Simulation summary

- PbIrNb in No. 216: PBEsol (remark: doubtful) static dielectric constant κ 34.3